{"formula": "amorphous SiO2 with 4.1 OH/nm²", "case": "ethanethiol adsorbed, 1.45 nm² cell", "xc": "transition-state theory on r2SCAN+rVV10", "remark": "not checked against measurements; one patch of a glass that a learned potential made; the slab has a lower form", "activation energy of non-dissociative desorption at 250 °C (Arrhenius) [eV]": 0.68, "log10(ν_des / s⁻¹) for desorption of the intact molecule at 250 °C": 16.1, "log10 of the molecular desorption rate constant in s⁻¹ at 150 °C": 7.9, "log10 of the molecular desorption rate constant in s⁻¹ at 250 °C": 9.5, "log10 of the molecular desorption rate constant in s⁻¹ at 350 °C": 10.5, "log10 of the molecular desorption rate constant in s⁻¹ at 450 °C": 11.3}